We ran LAK on r²SCAN geometries on an In atom (neighbours O at 2.09, 2.11, 2.14, 2.14 and 2.29 Å; nearest metal Ga at 3.08 Å; 3.05 Å from the defect) at an O vacancy holding two H (charge +1; as H2; the missing O was bonded to 1 Ga and 2 Zn; nearest metals Ga at 1.8 Å, Zn at 2.6 Å, Zn at 2.8 Å, In at 3.1 Å and Ga at 3.7 Å) in InGaZnO4 in a low-density amorphous state at 4.75 g/cm³ (remark: not checked against measurements; a learned potential made the glass; the structure isn't a minimum in HSE06; the isotropic part lacks core polarization; this form is never the stable one in HSE06) and found that its Fermi contact term for ¹¹⁵In is -33.1 MHz, its ¹¹⁵In HFCC (smallest-magnitude principal component) is -30.6 MHz, its principal hyperfine parameter Aii of ¹¹⁵In (second largest in magnitude) is -33.4 MHz and its ¹¹⁵In hyperfine interaction along the principal axis of strongest coupling is -35.3 MHz.